First-principles data

formula & space group & method & elastic shear modulus [GPa] & E [GPa] \\
\hline
Ag2SeO4 & Fddd & r²SCAN & 8 & 23 \\